{"formula": "Cu2FeSnS4", "sg": "#42", "case": "-1.5% biaxial strain parallel to (001)", "xc": "PBE", "net spin moment [μB/atom]": 0.00}
{"formula": "Fe2Tl", "sg": "#65", "xc": "r²SCAN", "remark": "not the ground state", "net spin moment [μB/atom]": 0.00}
{"formula": "L12 FeNi3", "case": "+2% biaxial (001) strain at constant perpendicular cell length", "xc": "PBEsol", "net spin moment [μB/atom]": 1.18, "expt.": "unstrained FeNi3 (Cu3Au type, Pm-3m): saturation moment per atom 1.2 μB (ordered, approximate)"}
{"formula": "La3MnSnO8", "sg": "#63", "xc": "PBE+U", "net spin moment [μB/atom]": 0.15}
{"formula": "EuSi3", "sg": "P4/mmm", "xc": "optB88-vdW+U", "net spin moment [μB/atom]": 0.00}
{"formula": "Ba2YMn3O7", "sg": "Pmmm", "xc": "r²SCAN", "net spin moment [μB/atom]": 0.99}
{"formula": "Li2MnO2", "sg": "P-3m1", "case": "+0.5% uniaxial strain along [0001]", "xc": "PBEsol", "net spin moment [μB/atom]": 1.00}
{"formula": "MnSe", "sg": "#26", "case": "-1% axial strain in the [100] direction", "xc": "LDA", "net spin moment [μB/atom]": 0.00}
{"formula": "ZnV2O4", "sg": "I41/amd", "case": "+2.4% uniaxial strain along [110]", "xc": "PBE", "net spin moment [μB/atom]": 0.00}
{"formula": "Co3Cu4Al5", "sg": "#35", "xc": "LDA", "net spin moment [μB/atom]": 0.19}
{"formula": "Co2PI", "sg": "#187", "case": "lattice fixed to that of Mn2PI", "xc": "vdW-DF-cx", "net spin moment [μB/atom]": 0.30}
{"formula": "MnCoSeTe", "case": "sheet", "xc": "revPBE", "remark": "doubtful", "net spin moment [μB/atom]": 0.44}
{"formula": "MoVS4", "sg": "#187", "case": "under 0.5 GPa pressure", "xc": "vdW-DF-cx", "net spin moment [μB/atom]": 0.12}
{"formula": "SrCaHfIrO6", "sg": "#82", "case": "+0.75% axial strain in the [100] direction", "xc": "PBEsol", "net spin moment [μB/atom]": 0.09}
{"formula": "rosiaite-type NiSb2O6", "sg": "P-31m", "xc": "WC", "net spin moment [μB/atom]": 0.22}
{"formula": "Nb2Ni3Ag", "sg": "#166", "xc": "MS2", "net spin moment [μB/atom]": 0.55}
{"formula": "NaSc2FeO6", "sg": "#148", "xc": "LDA", "net spin moment [μB/atom]": 0.30}
{"formula": "BiFeO3", "sg": "#161", "case": "+2% biaxial (10-10) strain at constant perpendicular cell length", "xc": "r²SCAN", "net spin moment [μB/atom]": 0.93, "expt.": "BiFeO3 (perovskite): saturation moment per atom 0.01 μB (in a saturating field, 5 K, weak ferromagnetism of canted antiferromagnet, epitaxial film, SQUID magnetometry)"}
{"formula": "Tl2MnGeTe4", "sg": "#121", "case": "-2.4% biaxial strain parallel to (001)", "xc": "RPBE", "net spin moment [μB/atom]": 0.00}
{"formula": "TiFe5Co6", "sg": "#10", "xc": "LDA", "net spin moment [μB/atom]": 1.76}
{"formula": "Mn2Ni2N", "sg": "#65", "case": "under 6 GPa pressure", "xc": "optB88-vdW", "net spin moment [μB/atom]": 1.20}
{"formula": "MnFe2Co", "sg": "#12", "case": "-3.6% strain along [100], no Poisson relaxation", "xc": "PBE", "net spin moment [μB/atom]": 1.99}
{"formula": "MgCd2MnS4", "sg": "Pm", "case": "+1.8% shear strain between [100] and [001]", "xc": "HSE06", "net spin moment [μB/atom]": 0.62}
{"formula": "La2RuMnO6", "sg": "#225", "xc": "WC", "net spin moment [μB/atom]": 0.39}